Simulation summary

When ZrNb₂MoS₈ (P3m1, no. 156) is calculated with PBEsol+SOC, the magnetic moment per atom is 0.00 μB per atom.
We ran DFT-r2SCAN on Hf₂GeN (P6₃/mmc, no. 194) and found that its mean atomic volume is 15.2 Å^3/atom.